First-principles data

Se4 Te1 (space group Cc) | r2SCAN and r2SCAN+rVV10 (remark: signs depend on the cell's orientation) | lattice-mediated part of the Pockels coefficient r33: 12.8 pm/V | lattice-mediated part of the Pockels coefficient r53: -8.38 pm/V | lattice-mediated part of the Pockels coefficient r11: -8.42 pm/V | lattice-mediated part of the Pockels coefficient r31: -6.58 pm/V | lattice-mediated part of the Pockels coefficient r62: -4.75 pm/V | lattice-mediated part of the Pockels coefficient r13: -4.18 pm/V